Computed values

Crystal  Symmetry  Case  Functional  Atomic volume [Å³/atom]
N₃Na  C2/m, monoclinic  at 1.5 GPa  PET-OMat-S (machine-learned potential)  14.0